Relaxed structures from a DFT study of W substituting for Cu at the (112)[1-10] symmetric tilt grain boundary in θ-CuAl2

They can include metastable forms and reference structures, such as a clean host or a free molecule. Learned potentials proposed many of the starting structures, and made any amorphous part.

A periodic cell (Al92Cu45W), relaxed in r2SCAN with the first 26 atoms held:
138
Lattice="8.4873 4.8752 0 0 9.7504 0 0 0 24.1337" pbc="T T T"
Cu 2.206 10.492 0.028
Al 5.259 6.214 0.235
Cu 5.397 8.657 0.212
Al 5.373 11.349 0.301
Al 1.018 3.475 0.866
Al 1.043 8.431 1.056
Cu 7.33 7.245 1.544
Cu 3.241 7.186 1.645
Cu 7.439 12.091 1.563
Cu 3.236 2.311 1.651
Al 3.938 4.649 1.85
Al 6.684 4.675 1.794
Al 3.839 9.618 1.832
Al 6.823 9.653 1.849
Cu 1.075 7.252 22.241
Cu 5.279 7.357 22.188
Al 4.603 9.841 22.171
Cu 5.276 12.266 22.185
Cu 1.073 2.346 22.286
Al 7.438 8.477 22.813
Al 7.352 13.242 23.09
Al 3.236 3.047 23.456
Al 3.141 7.976 23.458
Al 8.261 5.855 23.911
Al 8.46 10.733 23.936
Cu 2.489 5.522 24.067
Al 1.103 1.105 2.407
Al 1.146 5.877 2.385
Al 5.332 7.301 3.079
Al 5.356 12.13 3.072
Cu 7.469 6.048 3.739
Al 8.28 13.336 3.75
Al 2.441 3.534 3.825
Cu 3.252 6.013 3.814
Al 2.461 8.413 3.834
Al 8.276 8.432 3.768
Cu 3.248 10.896 3.833
Cu 7.514 10.939 3.787
Al 5.376 4.735 4.448
Al 5.382 9.616 4.461
Al 1.133 1.226 5.21
Al 1.147 6.108 5.215
Cu 7.517 4.861 5.83
Cu 7.512 9.719 5.842
Al 4.033 2.381 5.894
Cu 3.262 4.807 5.89
Al 4.035 7.259 5.893
Al 6.751 7.286 5.859
Cu 3.277 9.704 5.906
Al 6.742 12.172 5.854
Al 1.14 3.568 6.503
Al 1.162 8.458 6.517
Al 5.387 4.918 7.252
Al 5.417 9.777 7.298
Cu 7.543 8.509 7.921
Al 8.33 11.038 7.861
Cu 7.528 13.423 7.903
Cu 3.26 3.616 7.982
Al 2.499 6.083 7.953
Al 8.309 6.137 7.956
Cu 3.3 8.497 7.991
Al 2.518 10.936 8.003
Al 5.419 7.258 8.626
Al 5.412 12.142 8.619
Al 1.142 3.611 9.3
Al 1.163 8.747 9.3
Al 6.699 4.951 9.819
Al 6.929 9.904 9.819
Al 4.15 9.68 10.029
Cu 3.304 2.329 10.101
Al 3.846 4.769 10.072
Cu 3.238 7.282 10.106
Cu 7.479 12.345 10.134
Cu 7.456 7.307 10.199
Al 1.062 6.151 10.511
Al 1.224 1.364 11.025
Al 5.257 6.536 11.427
Al 5.354 11.593 11.408
Al 0.158 3.924 11.832
Al 0.245 8.737 11.83
W 6.027 9.01 12.008
Cu 6.296 4.18 12.12
Cu 2.935 5.88 12.191
Al 3.12 3.221 12.361
Al 3.283 8.347 12.363
Al 7.449 6.366 12.867
Al 7.41 11.089 13.074
Cu 1.133 7.339 13.616
Cu 1.069 2.5 13.653
Cu 5.191 7.337 13.838
Cu 5.244 12.368 13.753
Al 4.533 5.003 13.926
Al 1.802 9.913 13.872
Al 1.697 4.929 13.984
Al 4.537 9.991 13.969
Al 7.36 13.608 14.446
Al 7.286 8.693 14.462
Al 3.131 2.483 15.145
Al 3.107 7.32 15.218
Al 0.2 1.279 15.809
Al 0.184 6.187 15.844
Cu 0.968 8.578 15.81
Cu 0.92 3.664 15.867
Cu 5.219 3.736 15.936
Al 5.998 6.204 15.939
Cu 5.204 8.614 15.95
Al 6.011 11.104 15.952
Al 3.102 9.883 16.539
Al 3.084 4.979 16.557
Al 7.317 8.53 17.304
Al 7.351 13.408 17.281
Al 1.739 2.449 17.931
Cu 0.972 4.899 17.928
Al 1.737 7.336 17.924
Cu 0.982 9.767 17.918
Cu 5.221 4.937 17.994
Al 4.445 7.378 18.013
Cu 5.218 9.821 18.019
Al 4.44 12.249 17.993
Al 7.357 6.183 18.59
Al 7.353 11.056 18.607
Al 3.101 4.849 19.378
Al 3.099 9.724 19.37
Cu 0.978 1.225 20.012
Al 0.188 3.606 19.999
Cu 0.978 6.104 20.014
Al 0.199 8.489 20.003
Al 6.02 3.677 20.056
Cu 5.243 6.141 20.067
Al 6.016 8.562 20.079
Cu 5.239 11.017 20.088
Al 3.108 2.498 20.69
Al 3.117 7.382 20.685
Al 7.371 5.932 21.384
Al 7.383 10.929 21.411
Al 1.717 4.746 21.913
Al 1.751 9.652 21.922
Al 4.538 4.929 22.091

A periodic cell (Al92Cu45W), relaxed in r2SCAN with the first 26 atoms held:
138
Lattice="8.4873 4.8752 0 0 9.7504 0 0 0 24.1337" pbc="T T T"
Cu 2.206 10.492 0.028
Al 5.259 6.214 0.235
Cu 5.397 8.657 0.212
Al 5.373 11.349 0.301
Al 1.018 3.475 0.866
Al 1.043 8.431 1.056
Cu 7.33 7.245 1.544
Cu 3.241 7.186 1.645
Cu 7.439 12.091 1.563
Cu 3.236 2.311 1.651
Al 3.938 4.649 1.85
Al 6.684 4.675 1.794
Al 3.839 9.618 1.832
Al 6.823 9.653 1.849
Cu 1.075 7.252 22.241
Cu 5.279 7.357 22.188
Al 4.603 9.841 22.171
Cu 5.276 12.266 22.185
Cu 1.073 2.346 22.286
Al 7.438 8.477 22.813
Al 7.352 13.242 23.09
Al 3.236 3.047 23.456
Al 3.141 7.976 23.458
Al 8.261 5.855 23.911
Al 8.46 10.733 23.936
Cu 2.489 5.522 24.067
Al 1.086 1.107 2.402
Al 1.13 5.888 2.393
Al 5.326 7.303 3.088
Al 5.343 12.134 3.074
Cu 7.453 6.048 3.736
Al 2.424 3.545 3.822
Cu 3.231 6.014 3.811
Al 2.436 8.415 3.825
Al 8.252 8.438 3.78
Cu 3.219 10.905 3.824
Cu 7.49 10.941 3.79
Al 8.258 13.337 3.768
Al 5.35 4.743 4.457
Al 5.351 9.626 4.459
Al 1.095 1.24 5.211
Al 1.116 6.121 5.215
Cu 7.477 4.861 5.841
Al 6.71 7.298 5.841
Cu 7.477 9.744 5.85
Al 4.002 2.398 5.884
Cu 3.226 4.83 5.893
Al 3.995 7.271 5.892
Cu 3.227 9.713 5.891
Al 6.711 12.182 5.872
Al 1.104 3.587 6.524
Al 1.105 8.456 6.53
Al 5.361 4.925 7.281
Al 5.35 9.814 7.286
Al 8.263 6.163 7.918
Cu 7.477 8.553 7.908
Al 8.286 11.048 7.925
Cu 3.237 3.655 7.977
Al 2.469 6.09 7.992
Cu 3.219 8.514 7.973
Al 2.444 10.986 7.958
Cu 7.49 13.438 7.957
Al 5.347 7.268 8.568
Al 5.368 12.166 8.601
Al 1.091 3.703 9.324
Al 1.122 8.755 9.337
Al 6.769 9.91 9.824
Al 6.77 5.001 9.903
Al 3.954 9.736 9.987
Cu 3.224 2.393 10.062
Al 3.89 4.805 10.116
Cu 3.227 7.291 10.094
Cu 7.393 7.412 10.085
Cu 7.434 12.303 10.2
Al 1.081 6.174 10.748
Al 1.165 1.528 11.2
Al 5.357 6.714 11.355
Al 5.214 11.633 11.367
Al 0.294 8.827 11.846
Al 8.46 8.81 11.841
Cu 5.918 9.159 11.933
Cu 6.37 4.039 12.123
Cu 3.144 6.02 12.303
Al 3.203 8.441 12.274
Al 3.077 3.301 12.365
Al 7.462 11.212 12.786
Al 7.336 6.138 13.183
Cu 1.132 7.394 13.622
W 0.983 2.523 13.69
Cu 5.186 7.439 13.685
Cu 5.27 12.284 13.729
Al 1.645 5.004 13.884
Al 4.729 4.989 13.852
Al 4.595 9.939 13.909
Al 1.864 9.908 13.954
Al 7.324 8.75 14.417
Al 7.405 13.426 14.495
Al 3.144 7.307 15.126
Al 3.161 2.45 15.162
Al 0.206 1.266 15.882
Cu 1.01 3.745 15.938
Cu 5.239 3.707 15.907
Al 0.24 6.194 15.918
Al 5.999 6.189 15.925
Cu 1.037 8.532 15.865
Cu 5.274 8.578 15.894
Al 6.051 11.06 15.905
Al 3.149 5.018 16.578
Al 3.15 9.84 16.569
Al 7.361 8.548 17.322
Al 7.39 13.397 17.289
Cu 1.019 9.776 17.936
Al 1.76 2.458 17.987
Cu 1.014 4.896 17.99
Cu 5.264 4.902 17.994
Al 1.78 7.34 17.971
Al 4.475 7.352 17.975
Cu 5.248 9.799 17.989
Al 4.464 12.23 17.959
Al 7.401 6.166 18.577
Al 7.371 11.059 18.625
Al 3.148 4.856 19.394
Al 3.125 9.707 19.378
Cu 1.001 1.216 20.038
Al 0.2 3.598 20.033
Cu 1 6.108 20.03
Al 0.217 8.493 20.012
Al 6.044 3.66 20.057
Cu 5.278 6.137 20.057
Al 6.033 8.557 20.063
Cu 5.249 10.999 20.075
Al 3.123 2.492 20.689
Al 3.139 7.376 20.698
Al 7.384 5.923 21.388
Al 7.388 10.93 21.414
Al 1.726 4.751 21.924
Al 1.754 9.648 21.935
Al 4.541 4.924 22.08

A periodic cell (Al92Cu45W), relaxed in r2SCAN with the first 26 atoms held:
138
Lattice="8.4873 4.8752 0 0 9.7504 0 0 0 24.1337" pbc="T T T"
Cu 2.206 10.492 0.028
Al 5.259 6.214 0.235
Cu 5.397 8.657 0.212
Al 5.373 11.349 0.301
Al 1.018 3.475 0.866
Al 1.043 8.431 1.056
Cu 7.33 7.245 1.544
Cu 3.241 7.186 1.645
Cu 7.439 12.091 1.563
Cu 3.236 2.311 1.651
Al 3.938 4.649 1.85
Al 6.684 4.675 1.794
Al 3.839 9.618 1.832
Al 6.823 9.653 1.849
Cu 1.075 7.252 22.241
Cu 5.279 7.357 22.188
Al 4.603 9.841 22.171
Cu 5.276 12.266 22.185
Cu 1.073 2.346 22.286
Al 7.438 8.477 22.813
Al 7.352 13.242 23.09
Al 3.236 3.047 23.456
Al 3.141 7.976 23.458
Al 8.261 5.855 23.911
Al 8.46 10.733 23.936
Cu 2.489 5.522 24.067
Al 1.085 1.108 2.396
Al 1.13 5.883 2.383
Al 5.321 7.306 3.072
Al 5.344 12.135 3.065
Cu 7.449 6.055 3.726
Al 2.417 3.552 3.819
Cu 3.228 6.023 3.796
Al 2.432 8.424 3.817
Al 8.255 8.442 3.774
Cu 3.214 10.913 3.819
Cu 7.487 10.946 3.781
Al 8.256 13.341 3.764
Al 5.343 4.744 4.444
Al 5.342 9.634 4.448
Al 1.088 1.255 5.204
Al 1.113 6.129 5.207
Cu 7.467 4.868 5.816
Al 6.694 7.309 5.818
Cu 7.465 9.749 5.831
Al 6.69 12.185 5.841
Al 3.993 2.413 5.879
Cu 3.224 4.844 5.875
Al 3.986 7.289 5.87
Cu 3.219 9.731 5.874
Al 1.103 3.622 6.526
Al 1.101 8.494 6.529
Al 5.342 4.942 7.268
Al 5.341 9.832 7.282
Al 2.435 6.114 7.939
Al 8.271 6.139 7.862
Cu 3.207 8.549 7.943
Cu 7.473 8.57 7.88
Al 8.261 11.028 7.902
Cu 7.481 13.442 7.905
Cu 3.209 3.672 7.964
Al 2.448 10.998 7.956
Al 5.339 7.305 8.51
Al 5.345 12.185 8.559
Al 1.079 3.828 9.385
Al 1.099 8.779 9.409
Al 6.692 4.989 9.861
Cu 7.532 7.347 9.932
Al 6.786 9.873 9.897
Cu 3.142 7.343 10.033
Al 3.914 9.836 9.992
Cu 7.515 12.26 10.033
Cu 3.139 2.452 10.075
Al 3.878 4.893 10.057
Al 1.054 6.173 10.847
Al 1.061 1.443 11.098
Al 5.38 7.094 11.147
Al 5.354 12.056 11.243
Cu 5.469 9.629 11.949
Al 8.233 13.655 11.921
Cu 5.595 4.764 12.108
Al 7.688 8.425 12.12
Cu 3.158 5.996 12.266
Al 3.144 8.443 12.277
Al 3.104 3.336 12.355
Al 7.348 11.081 12.928
Al 7.387 6.047 13.437
Cu 1.025 7.387 13.548
Cu 1.032 2.506 13.573
Al 1.3 4.932 13.581
W 5.281 7.464 13.652
Cu 5.213 12.345 13.679
Al 1.566 9.884 13.795
Al 4.334 9.976 14.104
Al 4.343 5.074 14.208
Al 7.369 13.345 14.56
Al 7.331 8.774 14.704
Al 3.118 2.477 15.118
Al 3.119 7.334 15.17
Cu 1.022 3.681 15.834
Al 0.297 6.141 15.821
Cu 1.034 8.527 15.837
Al 0.278 1.272 15.905
Al 6.076 6.226 15.935
Cu 5.254 3.666 15.954
Cu 5.224 8.638 15.996
Al 6.071 11.086 15.981
Al 3.112 4.982 16.619
Al 3.098 9.889 16.61
Al 7.382 13.374 17.325
Al 7.388 8.53 17.408
Al 1.79 2.446 17.947
Cu 1.021 4.882 17.948
Al 1.783 7.321 17.934
Cu 1 9.741 17.944
Cu 5.258 4.929 17.993
Al 4.488 7.364 18.037
Cu 5.25 9.806 18.044
Al 4.473 12.24 18.019
Al 7.375 6.151 18.603
Al 7.395 11.048 18.639
Al 3.145 4.829 19.405
Al 3.121 9.719 19.399
Cu 0.997 1.213 20.024
Al 0.209 3.592 20.003
Cu 1.015 6.093 20.022
Al 0.215 8.472 20.021
Al 6.042 3.674 20.069
Cu 5.265 6.132 20.08
Al 6.039 8.555 20.1
Cu 5.26 11.011 20.092
Al 3.122 2.487 20.708
Al 3.133 7.372 20.694
Al 7.385 5.929 21.391
Al 7.398 10.928 21.416
Al 1.727 4.742 21.92
Al 1.752 9.649 21.933
Al 4.546 4.92 22.095

A slab (Al92Cu45W), relaxed in r2SCAN with the first 26 atoms held:
138
Lattice="8.4873 4.8752 0 0 9.7504 0 0 0 36.73" pbc="T T F"
Al 4.653 9.861 16.33
Cu 5.326 12.283 16.344
Cu 1.134 2.365 16.442
Cu 1.128 7.278 16.404
Cu 5.34 7.372 16.353
Al 7.498 8.501 16.944
Al 7.402 13.268 17.236
Al 3.289 3.054 17.622
Al 3.202 7.982 17.62
Al 0.022 5.878 18.091
Al 8.321 5.877 18.073
Cu 2.542 5.522 18.235
Cu 2.274 10.495 18.33
Al 5.314 6.227 18.544
Cu 5.461 8.673 18.502
Al 5.428 11.358 18.605
Al 1.071 3.484 19.176
Al 1.094 8.432 19.334
Cu 7.394 7.242 19.864
Cu 7.496 12.094 19.878
Cu 3.29 2.313 19.969
Cu 3.291 7.186 19.957
Al 6.75 4.679 20.083
Al 3.899 9.619 20.14
Al 6.899 9.654 20.135
Al 3.986 4.658 20.159
Al 3.208 8.314 6.544
Al 3.201 3.481 6.976
Cu 3.199 6.042 7.179
Al 7.557 6.231 7.543
Al 7.325 11.102 7.537
Al 1.128 4.962 7.659
Al 5.26 4.968 7.692
Cu 1.135 7.435 7.792
Cu 5.271 7.443 7.806
Cu 1.139 2.538 7.92
Cu 5.265 12.294 7.931
Al 1.752 9.945 7.956
Al 4.643 9.949 7.976
Al 7.392 8.649 8.605
Al 7.493 13.518 8.595
Al 3.205 7.393 9.35
Al 3.205 2.4 9.47
Cu 1.094 3.789 10.004
Cu 5.314 3.795 10.025
Al 0.334 6.222 10.022
Al 6.066 6.238 10.046
Cu 1.07 8.615 10.01
Cu 5.327 8.626 10.04
Al 0.317 1.347 10.062
Al 6.086 11.109 10.08
Al 3.203 5.056 10.68
Al 3.196 9.832 10.71
Al 7.442 8.578 11.436
Al 7.44 13.453 11.435
Al 1.839 2.514 12.096
Cu 1.076 4.947 12.101
Cu 5.319 4.962 12.131
Al 1.843 7.389 12.089
Al 4.544 7.404 12.113
Cu 1.067 9.822 12.105
Cu 5.323 9.841 12.147
Al 4.56 12.285 12.121
Al 7.441 6.227 12.747
Al 7.441 11.1 12.752
Al 3.196 4.883 13.522
Al 3.192 9.728 13.519
Al 0.257 3.646 14.149
Cu 1.067 1.27 14.181
Al 6.099 3.706 14.21
Cu 1.059 6.145 14.174
Cu 5.325 6.173 14.214
Al 0.271 8.527 14.163
Al 6.088 8.588 14.227
Cu 5.315 11.037 14.23
Al 3.189 2.527 14.852
Al 3.191 7.406 14.861
Al 7.443 5.95 15.543
Al 7.452 10.951 15.559
Al 1.779 4.775 16.071
Al 1.816 9.681 16.084
Al 4.598 4.947 16.242
Al 1.145 1.1 20.707
Al 1.184 5.899 20.691
Al 5.378 7.299 21.396
Al 5.402 12.121 21.382
Cu 7.514 6.039 22.044
Al 2.466 3.546 22.143
Cu 3.281 6.019 22.133
Al 2.484 8.42 22.135
Al 8.303 8.429 22.087
Cu 7.548 10.935 22.102
Al 8.308 13.332 22.078
Cu 3.266 10.905 22.153
Al 5.404 4.73 22.709
Al 5.392 9.616 22.75
Al 1.157 6.127 23.533
Al 1.137 1.242 23.553
Al 6.751 7.277 24.14
Cu 3.232 4.829 24.219
Cu 7.542 4.864 24.153
Al 4.007 7.29 24.249
Cu 3.245 9.71 24.224
Cu 7.528 9.707 24.153
Al 6.739 12.158 24.162
Al 4.015 2.414 24.252
Al 1.16 3.591 24.91
Al 1.152 8.467 24.922
Al 5.355 4.949 25.393
Al 5.372 9.841 25.512
Cu 7.515 8.486 26.215
Al 8.357 11.024 26.213
Cu 7.503 13.359 26.219
Al 2.553 11 26.331
Cu 3.244 3.681 26.39
Al 2.558 6.128 26.383
Al 8.335 6.112 26.354
Cu 3.252 8.551 26.364
Al 5.318 7.356 26.931
Al 5.355 12.162 27.022
Al 1.011 3.743 27.808
Al 6.275 5.023 27.756
Al 1.052 8.571 27.8
Al 6.591 9.888 27.935
Cu 3.335 2.436 28.562
Cu 3.235 7.316 28.588
Al 3.406 9.749 28.649
Cu 7.355 12.361 28.605
Al 3.291 4.858 28.745
W 7.337 7.319 28.666
Al 1.14 1.316 28.913
Al 0.948 6.193 29.051
Cu 5.287 3.755 29.611
Cu 5.3 8.698 29.674
Al 5.215 6.271 29.853
Al 7.523 4.869 29.96
Al 5.351 11.155 29.967
Al 7.707 9.414 30.266

A slab (Al92Cu45W), relaxed in r2SCAN with the first 26 atoms held:
138
Lattice="8.4873 4.8752 0 0 9.7504 0 0 0 36.73" pbc="T T F"
Al 4.653 9.861 16.33
Cu 5.326 12.283 16.344
Cu 1.134 2.365 16.442
Cu 1.128 7.278 16.404
Cu 5.34 7.372 16.353
Al 7.498 8.501 16.944
Al 7.402 13.268 17.236
Al 3.289 3.054 17.622
Al 3.202 7.982 17.62
Al 0.022 5.878 18.091
Al 8.321 5.877 18.073
Cu 2.542 5.522 18.235
Cu 2.274 10.495 18.33
Al 5.314 6.227 18.544
Cu 5.461 8.673 18.502
Al 5.428 11.358 18.605
Al 1.071 3.484 19.176
Al 1.094 8.432 19.334
Cu 7.394 7.242 19.864
Cu 7.496 12.094 19.878
Cu 3.29 2.313 19.969
Cu 3.291 7.186 19.957
Al 6.75 4.679 20.083
Al 3.899 9.619 20.14
Al 6.899 9.654 20.135
Al 3.986 4.658 20.159
Al 3.197 2.257 6.787
Al 3.203 7.056 6.756
Al 0.905 4.942 7.183
Al 5.471 4.957 7.201
Al 7.612 6.271 7.498
Al 7.256 11.138 7.497
Al 1.764 9.804 7.822
Cu 1.128 2.592 7.885
Cu 1.091 7.351 7.864
Cu 5.302 7.36 7.892
Al 4.627 9.81 7.856
Cu 5.261 12.351 7.898
W 3.186 4.822 8.264
Al 7.351 8.675 8.619
Al 7.522 13.544 8.604
Al 3.202 2.446 9.534
Al 3.2 7.287 9.507
Al 0.376 1.326 10.031
Cu 1.075 3.801 9.976
Cu 5.319 3.816 9.989
Al 0.331 6.178 9.971
Al 6.08 6.198 10.005
Cu 1.1 8.602 10.008
Cu 5.291 8.612 10.046
Al 6.022 11.088 10.056
Al 3.193 9.831 10.693
Al 3.196 4.963 10.863
Al 7.445 8.566 11.408
Al 7.43 13.442 11.402
Al 1.828 2.512 12.1
Cu 1.039 4.939 12.116
Cu 5.347 4.952 12.144
Al 1.831 7.372 12.106
Al 4.547 7.384 12.13
Cu 1.066 9.801 12.098
Cu 5.319 9.822 12.144
Al 4.561 12.282 12.124
Al 7.45 6.223 12.727
Al 7.429 11.096 12.735
Al 3.189 9.736 13.514
Al 3.198 4.883 13.578
Cu 1.066 1.265 14.17
Al 0.246 3.641 14.157
Al 6.106 3.703 14.222
Cu 1.052 6.144 14.181
Cu 5.33 6.17 14.219
Al 0.274 8.53 14.172
Al 6.082 8.59 14.233
Cu 5.312 11.037 14.221
Al 3.186 2.528 14.853
Al 3.193 7.407 14.857
Al 7.449 5.95 15.538
Al 7.446 10.954 15.556
Al 1.772 4.772 16.082
Al 1.831 9.684 16.078
Al 4.598 4.948 16.253
Al 1.143 1.105 20.708
Al 1.186 5.891 20.693
Al 5.377 7.291 21.398
Al 5.402 12.125 21.387
Cu 7.508 6.039 22.043
Al 2.465 3.543 22.137
Cu 3.275 6.018 22.136
Al 2.486 8.417 22.137
Al 8.301 8.425 22.088
Cu 7.551 10.931 22.09
Al 8.311 13.329 22.071
Cu 3.27 10.904 22.158
Al 5.394 4.734 22.741
Al 5.397 9.608 22.739
Al 1.134 1.231 23.538
Al 1.154 6.11 23.552
Cu 7.523 4.836 24.136
Al 6.742 12.143 24.15
Cu 3.244 4.814 24.217
Al 6.742 7.263 24.15
Cu 3.243 9.692 24.22
Cu 7.527 9.707 24.152
Al 4.003 2.397 24.256
Al 4.002 7.269 24.251
Al 1.145 3.57 24.907
Al 1.146 8.451 24.908
Al 5.359 4.921 25.488
Al 5.358 9.796 25.485
Al 8.349 6.106 26.236
Cu 7.502 8.462 26.221
Al 8.346 10.983 26.244
Cu 7.503 13.341 26.213
Al 2.527 6.096 26.35
Cu 3.228 3.639 26.36
Cu 3.233 8.516 26.36
Al 2.532 10.969 26.356
Al 5.308 7.293 26.99
Al 5.306 12.175 26.993
Al 1.043 3.644 27.783
Al 6.477 5.005 27.849
Al 1.04 8.52 27.778
Al 6.463 9.879 27.848
Cu 7.356 7.358 28.541
Cu 7.357 12.227 28.538
Cu 3.258 2.389 28.598
Al 3.439 4.829 28.607
Cu 3.259 7.264 28.592
Al 3.429 9.703 28.619
Al 1.005 1.219 28.955
Al 1.01 6.096 28.951
Cu 5.365 3.726 29.609
Cu 5.362 8.603 29.613
Al 5.342 6.231 29.934
Al 5.336 11.107 29.939
Al 7.641 4.582 30.19
Al 7.636 9.478 30.189

A slab (Al92Cu45W, net moment 0.1 μB), relaxed in r2SCAN with the first 26 atoms held:
138
Lattice="8.4873 4.8752 0 0 9.7504 0 0 0 36.73" pbc="T T F"
Al 4.653 9.861 16.33
Cu 5.326 12.283 16.344
Cu 1.134 2.365 16.442
Cu 1.128 7.278 16.404
Cu 5.34 7.372 16.353
Al 7.498 8.501 16.944
Al 7.402 13.268 17.236
Al 3.289 3.054 17.622
Al 3.202 7.982 17.62
Al 0.022 5.878 18.091
Al 8.321 5.877 18.073
Cu 2.542 5.522 18.235
Cu 2.274 10.495 18.33
Al 5.314 6.227 18.544
Cu 5.461 8.673 18.502
Al 5.428 11.358 18.605
Al 1.071 3.484 19.176
Al 1.094 8.432 19.334
Cu 7.394 7.242 19.864
Cu 7.496 12.094 19.878
Cu 3.29 2.313 19.969
Cu 3.291 7.186 19.957
Al 6.75 4.679 20.083
Al 3.899 9.619 20.14
Al 6.899 9.654 20.135
Al 3.986 4.658 20.159
Al 3.034 8.373 6.517
Al 3.139 3.465 6.96
Cu 3.106 6.044 7.023
Al 7.486 6.29 7.417
Al 7.171 11.025 7.528
Al 1.059 4.957 7.577
Al 5.179 5.022 7.609
W 5.226 7.58 7.676
Cu 1.003 7.392 7.751
Al 1.388 9.903 7.79
Cu 1.121 2.533 7.926
Cu 5.213 12.361 7.94
Al 4.394 10.069 8.06
Al 7.434 13.532 8.567
Al 7.408 8.636 8.689
Al 3.166 7.361 9.276
Al 3.185 2.428 9.493
Al 5.984 6.285 9.939
Cu 1.082 3.779 9.99
Cu 5.279 3.821 10.034
Al 0.327 6.199 9.99
Cu 1.049 8.607 9.97
Al 0.28 1.327 10.057
Cu 5.29 8.687 10.057
Al 6.07 11.163 10.119
Al 3.172 5.073 10.73
Al 3.146 9.839 10.726
Al 7.413 13.469 11.405
Al 7.428 8.587 11.47
Al 1.825 2.498 12.092
Cu 1.059 4.943 12.102
Cu 5.317 5.011 12.108
Al 1.834 7.382 12.054
Cu 1.044 9.8 12.097
Cu 5.303 9.854 12.148
Al 4.541 12.321 12.145
Al 4.547 7.429 12.158
Al 7.432 6.226 12.739
Al 7.435 11.121 12.759
Al 3.194 4.881 13.535
Al 3.174 9.743 13.535
Al 0.248 3.642 14.146
Cu 1.058 1.261 14.18
Al 6.09 3.713 14.206
Cu 1.055 6.145 14.173
Cu 5.32 6.171 14.22
Al 0.263 8.522 14.16
Al 6.082 8.594 14.24
Cu 5.308 11.044 14.225
Al 3.181 2.53 14.852
Al 3.193 7.408 14.852
Al 7.441 5.946 15.541
Al 7.447 10.951 15.562
Al 1.773 4.773 16.072
Al 1.815 9.678 16.087
Al 4.6 4.944 16.245
Al 1.145 1.105 20.707
Al 1.186 5.891 20.692
Al 5.377 7.289 21.393
Al 5.402 12.125 21.388
Cu 7.509 6.039 22.042
Al 2.466 3.54 22.136
Cu 3.276 6.016 22.136
Al 2.489 8.416 22.137
Al 8.303 8.424 22.089
Cu 7.55 10.929 22.091
Al 8.312 13.326 22.069
Cu 3.272 10.9 22.159
Al 5.395 4.734 22.74
Al 5.398 9.605 22.74
Al 1.136 1.229 23.54
Al 1.155 6.105 23.55
Cu 7.525 4.834 24.132
Cu 3.246 4.811 24.217
Al 6.742 7.261 24.152
Cu 3.245 9.688 24.222
Cu 7.527 9.704 24.15
Al 6.742 12.14 24.151
Al 4.004 2.393 24.257
Al 4.004 7.266 24.252
Al 1.147 3.568 24.907
Al 1.148 8.447 24.906
Al 5.362 4.917 25.488
Al 5.361 9.792 25.486
Al 8.35 6.103 26.235
Cu 7.504 8.459 26.22
Al 8.348 10.979 26.243
Cu 7.506 13.338 26.211
Al 2.53 6.093 26.35
Cu 3.23 3.636 26.36
Cu 3.235 8.513 26.361
Al 2.533 10.966 26.356
Al 5.312 7.29 26.99
Al 5.31 12.173 26.993
Al 1.043 3.641 27.782
Al 1.042 8.518 27.779
Al 6.468 9.877 27.849
Al 6.485 5.001 27.851
Cu 7.358 7.355 28.541
Cu 7.359 12.226 28.539
Cu 3.26 2.386 28.596
Al 3.44 4.826 28.606
Cu 3.261 7.262 28.59
Al 3.43 9.7 28.62
Al 1.005 1.216 28.957
Al 1.011 6.093 28.951
Cu 5.367 3.724 29.608
Cu 5.364 8.6 29.613
Al 5.343 6.228 29.932
Al 5.337 11.104 29.939
Al 7.643 4.579 30.196
Al 7.638 9.474 30.191
